We ran transition-state theory on HSE06-D3(BJ)//r²SCAN+rVV10 on the reaction Hf(NMe2)4 → HfC8H24N4(H)* (in which the surface's O-H bond parts, with what it took from the surface in brackets; Hf(NMe2)4 = tetrakis(dimethylamido)hafnium) at a full inhibitor layer of butylamine (bound by BuNH2 + OH* → C4H10N* + H2O; 4.2 per nm²) on amorphous HfO$_{2}$ with 6.7×10¹⁴ OH/cm² (1.19 nm² supercell, gas pressure 10 Pa) (remark: not checked against measurements; a product has no bond to the surface, and might desorb; an unconfirmed saddle; one patch of a glass that a learned potential made; the product can fall back, so it assumes a further step that takes 1 s; with estimated vibrations) and found that its log10 of the net rate per site in s⁻¹ at 150 °C, ignoring competing reactions is -26.0, its log10 of the net rate per site in s⁻¹ at 250 °C, ignoring competing reactions is -25.0 and its log10 of the net rate per site in s⁻¹ at 350 °C, ignoring competing reactions is -24.3. When the reaction O-H* + Hf(NMe2)4 → O-Hf(NMe2)3* + HNMe2 (Hf(NMe2)4 = tetrakis(dimethylamido)hafnium) at a full inhibitor layer of butanethiol (bound by BuSH + OH* → C4H9S* + H2O; 3.1 per nm²), less one molecule per cell, on amorphous Ta$_{2}$O$_{5}$ with 4.7×10¹⁴ OH/cm² (1.27 nm² supercell, gas pressure 10 Pa) is calculated with transition-state theory on r²SCAN+rVV10 (remark: not checked against measurements; an upper limit; one patch of a glass that a learned potential made; other bonds change too; the slab has a lower form; with estimated vibrations), the log10 of the net rate per site in s⁻¹ at 150 °C, ignoring competing reactions is 4.1, the log10 of the net rate per site in s⁻¹ at 250 °C, ignoring competing reactions is 4.1 and the log10 of the net rate per site in s⁻¹ at 350 °C, ignoring competing reactions is 4.0. When the reaction O-H* + Ru(dmpd)2 → O-Ru(dmpd)* + Hdmpd (Ru(dmpd)2 = bis(2,4-dimethylpentadienyl)ruthenium) at a full inhibitor layer of (dimethylamino)trimethylsilane (bound by SiMe3(NMe2) + H* → SiC3H9* + C2H7N; 2.8 per nm²) on amorphous SiO$_{2}$ with 4.1×10¹⁴ OH/cm² (1.45 nm² supercell, gas pressure 10 Pa) is calculated with transition-state theory on optB88-vdW//r²SCAN+rVV10 (remark: not checked against measurements; from a constrained structure, not a true saddle; one patch of a glass that a learned potential made; the final products' energy is unknown; the slab has a lower form; with estimated vibrations), the log10 of the net rate per site in s⁻¹ at 150 °C, ignoring competing reactions is -30.9, the log10 of the net rate per site in s⁻¹ at 250 °C, ignoring competing reactions is -25.3 and the log10 of the net rate per site in s⁻¹ at 350 °C, ignoring competing reactions is -21.5. We ran transition-state theory on HSE06-D3(BJ)//r²SCAN+rVV10 on the reaction [C5HF6O2]* + Mo(CO)6 → [C5HF6O2]Mo(CO)5* + CO at a full inhibitor layer of hexafluoroacetylacetone (enol) (bound by Hhfac + NH2* → C5HO2F6* + NH3; 1.7 per nm²), less one molecule per cell, on amorphous Si3N4 with 4.3 NH2 and 4.3 NH per nm² (1.16 nm² cell, gas at 10 Pa) (remark: not checked against measurements; its edge-sharing tetrahedra may be unusually reactive; one patch of a glass that a learned potential made; the slab has a lower form; with estimated vibrations) and found that its log10 of the net rate per site in s⁻¹ at 150 °C, ignoring competing reactions is -9.5, its log10 of the net rate per site in s⁻¹ at 250 °C, ignoring competing reactions is -7.6 and its log10 of the net rate per site in s⁻¹ at 350 °C, ignoring competing reactions is -6.3. When the reaction Si(nPr)Cl3 → SiC3H7* + Cl* + Cl* + Cl* (Si(nPr)Cl3 = trichloro(propyl)silane) on clean Ru(0001) surface (1.01 nm² supercell, gas pressure 10 Pa) is calculated with transition-state theory on rev-vdW-DF2//r²SCAN+rVV10 (remark: this method missed its lab check on sticking probabilities; with estimated vibrations), the log10 of the net rate per site in s⁻¹ at 150 °C, ignoring competing reactions is 1.5, the log10 of the net rate per site in s⁻¹ at 250 °C, ignoring competing reactions is 1.0, the log10 of the net rate per site in s⁻¹ at 350 °C, ignoring competing reactions is 0.7 and the log10 of the net rate per site in s⁻¹ at 450 °C, ignoring competing reactions is 0.5. When the reaction Mo(CO)6 → Mo(CO)5* + CO* at a full inhibitor layer of hexafluoroacetylacetone (enol) (bound by Hhfac → C5HO2F6* + ½ H2; 2.6 per nm²), less one molecule per cell, on clean Mo(110) surface (1.54 nm² supercell, gas pressure 10 Pa) is calculated with transition-state theory on optB88-vdW//r²SCAN+rVV10 (remark: not checked against measurements; from a constrained structure, not a true saddle; the top may be a constrained point on the way into the layer; with estimated vibrations), the log10 of the net rate per site in s⁻¹ at 150 °C, ignoring competing reactions is 4.0, the log10 of the net rate per site in s⁻¹ at 250 °C, ignoring competing reactions is 3.2 and the log10 of the net rate per site in s⁻¹ at 350 °C, ignoring competing reactions is 2.5. We ran transition-state theory on rev-vdW-DF2//r²SCAN+rVV10 on the reaction [C5H7O2]* + AlMe2(OiPr) → Me* + [C5H7O2]AlMe(OiPr)* (AlMe2(OiPr) = isopropoxodimethylaluminium) at a full inhibitor layer of acetylacetone (enol) (bound by Hacac → C5H7O2* + ½ H2; 2.7 per nm²) on clean Cu(111) surface (1.48 nm² supercell, gas pressure 10 Pa) (remark: not checked against measurements; a product has no bond to the surface, and might desorb; from a constrained structure, not a true saddle; with estimated vibrations) and found that its log10 of the net rate per site in s⁻¹ at 150 °C, ignoring competing reactions is 4.4, its log10 of the net rate per site in s⁻¹ at 250 °C, ignoring competing reactions is 4.3 and its log10 of the net rate per site in s⁻¹ at 350 °C, ignoring competing reactions is 3.3. When the reaction MoOF4 → MoOF3* + F* at a full inhibitor layer of (dimethylamino)trimethylsilane (bound by SiMe3(NMe2) + H* → SiC3H9* + C2H7N; 2.7 per nm²), less one molecule per cell, on amorphous Al$_{2}$O$_{3}$ with 7.2×10¹⁴ OH/cm² (1.11 nm² supercell, gas pressure 10 Pa) is calculated with transition-state theory on rev-vdW-DF2//r²SCAN+rVV10 (remark: not checked against measurements; no saddle was found; one patch of a glass that a learned potential made; the product can fall back, so it assumes a further step that takes 1 s; the products lie above the transition state; the slab has a lower form; with estimated vibrations), the log10 of the net rate per site in s⁻¹ at 250 °C, ignoring competing reactions is -7.5, the log10 of the net rate per site in s⁻¹ at 400 °C, ignoring competing reactions is -9.0 and the log10 of the net rate per site in s⁻¹ at 550 °C, ignoring competing reactions is -9.9. We ran transition-state theory on optB88-vdW//r²SCAN+rVV10 on the reaction O-H* + Mo(PhEt)2 → O-Mo(PhEt)(PhEt·H)* (Mo(PhEt)2 = bis(ethylbenzene)molybdenum) on hydroxylated monoclinic ZrO2(-111), with 4.5 bridging OH per nm² (1.33 nm² cell, gas at 10 Pa) (remark: r2SCAN+rVV10 missed its lab check on sticking probabilities; a lower path may exist; the product can fall back, so it assumes a further step that takes 1 s; with estimated vibrations) and found that its log10 of the net rate per site in s⁻¹ at 150 °C, ignoring competing reactions is -5.3, its log10 of the net rate per site in s⁻¹ at 250 °C, ignoring competing reactions is -7.0, its log10 of the net rate per site in s⁻¹ at 350 °C, ignoring competing reactions is -8.3 and its log10 of the net rate per site in s⁻¹ at 450 °C, ignoring competing reactions is -9.1. We ran transition-state theory on optB88-vdW//r²SCAN+rVV10 on the reaction SiMe2(NMe2)2 → SiMe2(NMe2)* + NMe2* (SiMe2(NMe2)2 = bis(dimethylamino)dimethylsilane) on clean Pt(111) surface (1.07 nm² supercell, gas pressure 10 Pa) (remark: r2SCAN+rVV10 missed its lab check on sticking probabilities; its electronic state is in doubt; the product can fall back, so it assumes a further step that takes 1 s; with estimated vibrations) and found that its log10 of the net rate per site in s⁻¹ at 150 °C, ignoring competing reactions is 0.9, its log10 of the net rate per site in s⁻¹ at 250 °C, ignoring competing reactions is 1.7, its log10 of the net rate per site in s⁻¹ at 350 °C, ignoring competing reactions is -0.4 and its log10 of the net rate per site in s⁻¹ at 450 °C, ignoring competing reactions is -2.7. When the reaction Si2H6 → SiH3* + SiH3* on Si(100)-p(2×2) (bare surface, buckled dimers) (1.18 nm² supercell, gas pressure 10 Pa) is calculated with transition-state theory on optB88-vdW//r²SCAN+rVV10 (remark: r2SCAN+rVV10 missed its lab check on sticking probabilities; a lower path may exist; an approximate top, which may be no true saddle), the log10 of the net rate per site in s⁻¹ at 150 °C, ignoring competing reactions is -0.1, the log10 of the net rate per site in s⁻¹ at 250 °C, ignoring competing reactions is 0.1, the log10 of the net rate per site in s⁻¹ at 350 °C, ignoring competing reactions is 0.3 and the log10 of the net rate per site in s⁻¹ at 450 °C, ignoring competing reactions is 0.5. We ran transition-state theory on ωB97M-V//r²SCAN+rVV10 on the reaction N-H* + BCl3 → N-BCl2* + HCl on amorphous Si2N2O with 1.7 NH2, 3.4 OH and 3.4 NH per nm² (1.18 nm² cell, gas at 10 Pa) (remark: r2SCAN+rVV10 missed its lab check on sticking probabilities; includes a surface proton's move; its edge-sharing tetrahedra may be unusually reactive; one patch of a glass that a learned potential made; the adsorbed by-product has given its proton to another atom; the slab has a lower form; with estimated vibrations) and found that its log10 of the net rate per site in s⁻¹ at 150 °C, ignoring competing reactions is 4.2, its log10 of the net rate per site in s⁻¹ at 250 °C, ignoring competing reactions is 4.3, its log10 of the net rate per site in s⁻¹ at 350 °C, ignoring competing reactions is 4.3 and its log10 of the net rate per site in s⁻¹ at 450 °C, ignoring competing reactions is 4.1.